gas-phase reaction Rh(iPr-amd)(chd) + NH3 → Rh(NH2)(chd) + HiPr-amd, chd: 1,3-cyclohexadiene, iPr-amd: N,N'-diisopropylacetamidinato
functional: ωB97M-V//PBE0-D3(BJ)
remark: not checked against measurements
enthalpy of reaction at 298 K: 115.7 kJ mol⁻¹
ΔG (298 K, 1 bar): 101 kJ mol⁻¹
ΔG (500 K, 1 bar): 89 kJ mol⁻¹
ΔG (700 K, 1 bar): 77 kJ mol⁻¹

TiI₄ + SiCl₃ → TiI₃ + SiCl₃I (abstraction, gas phase)
functional: ωB97M-V//ωB97X-D3(BJ)
remark: this method missed its lab check on transition metals' reaction enthalpies
ΔH_rxn at 298 K: -112.5 kJ mol⁻¹
ΔG of reaction at 100 °C and 1 bar: -118.3 kJ mol⁻¹
ΔG of reaction at 200 °C and 1 bar: -120.2 kJ mol⁻¹
ΔG of reaction at 300 °C and 1 bar: -122.3 kJ mol⁻¹
ΔG of reaction at 400 °C and 1 bar: -124.4 kJ mol⁻¹

gas-phase reaction HCl → Cl + H
functional: optB88-vdW//PBE0-D3(BJ)
remark: not checked against measurements
enthalpy of reaction at 298 K: 428.4 kJ mol⁻¹

gas-phase reaction Al(acac)3 + H2O → Al(OH)(acac)2 + Hacac, acac: acetylacetonato
functional: PBE0-D3(BJ)
remark: not checked against measurements
enthalpy of reaction at 298 K: 75.7 kJ mol⁻¹
entropy of reaction at 298 K and 1 bar: 70 J/(mol K)

gas-phase abstraction Rh(acac)(cod) + H → Rh(cyclo[CH2CH2CHCHCH2CHCHCH])(acac) + H2, acac: acetylacetonate, cod: 1,5-cyclooctadiene
functional: PW6B95-D3(BJ)//ωB97X-D3(BJ)
remark: the same calculation in ωB97M-V missed its lab check on transition metals' reaction enthalpies
ΔH_rxn at 298 K: -70.6 kJ mol⁻¹

gas-phase reaction Si(iPr)(OMe)3 → SiH(OMe)3 + propene
functional: CCSD(T)//PBE0-D3(BJ)
remark: not checked against measurements
enthalpy of reaction at 298 K: 118.1 kJ mol⁻¹

gas-phase reaction CH3CH(OH)CH2NCH2 → CH2CHCH2NCH2 + H2O
functional: ωB97M-V//PBE0-D3(BJ)
remark: not checked against measurements
enthalpy of reaction at 298 K: 70.4 kJ mol⁻¹

gas-phase reaction MoO2Br2 + Si(OSiH3)3 → MoO2Br + SiBr(OSiH3)3, second reactant: a molecular model of an E′ centre, which is a threefold Si with an unpaired electron; surface modeled: silica
functional: PBE0-D3(BJ)//ωB97X-D3(BJ)
remark: not checked against measurements; the pair has a much lower bound form, so the molecule may stay on the site instead
ΔH_rxn at 298 K: -67.8 kJ mol⁻¹

gas-phase reaction InH2(SH) → InH + H2S
functional: PBE0-D3(BJ)
remark: not checked against measurements
enthalpy of reaction at 298 K: 101.3 kJ mol⁻¹
entropy of reaction at 298 K and 1 bar: 123 J/(mol K)

gas-phase reaction of TaF₅ with (CH₃)₂NNH₂ to form Ta(CH₃N(CH₃)NH)F₄ by proton transfer and HF elimination
functional: PW6B95-D3(BJ)//ωB97X-D3(BJ)
remark: the same calculation in ωB97M-V missed its lab check on transition metals' reaction enthalpies
ΔH_rxn at 298 K: 11.9 kJ mol⁻¹

gas-phase reaction In(OEt)3 → InH(OEt)2 + MeCHO
functional: r2SCAN-D4//PBE0-D3(BJ)
remark: not checked against measurements
enthalpy of reaction at 298 K: 77.3 kJ mol⁻¹

gas-phase reaction SiH2(NMe2)2 → SiH(NMe2) + HNMe2
functional: ωB97M(2)//PBE0-D3(BJ)
remark: not checked against measurements
enthalpy of reaction at 298 K: 206.2 kJ mol⁻¹

gas-phase protolysis Si(CH3)3(N(CH3)2) + N2H4 → Si(CH3)2(N(CH3)2)(NHNH2) + CH4
functional: PBE0-D3(BJ)//ωB97X-D3(BJ)
ΔH_rxn at 298 K: -68.1 kJ mol⁻¹

gas-phase reaction PH2Ph → PH + C6H6
functional: ωB97M(2)//PBE0-D3(BJ)
remark: not checked against measurements; a structure keeps a stray imaginary mode
enthalpy of reaction at 298 K: 198.3 kJ mol⁻¹

gas-phase reaction TeH(OtBu) → Te + tBuOH
functional: ωB97M-V//PBE0-D3(BJ)
remark: not checked against measurements; spin-orbit coupling is treated only roughly
enthalpy of reaction at 298 K: 36.3 kJ mol⁻¹
ΔG (298 K, 1 bar): 0.0 kJ mol⁻¹
ΔG (500 K, 1 bar): -25 kJ mol⁻¹
ΔG (700 K, 1 bar): -49 kJ mol⁻¹

the gas-phase protolysis Nb(CH3)3Cl2 + HCl → Nb(CH3)2Cl3 + CH4
functional: r2SCAN-D4//ωB97X-D3(BJ)
remark: the same calculation in ωB97M-V missed its lab check on transition metals' reaction enthalpies
ΔH_rxn at 298 K: -158.3 kJ mol⁻¹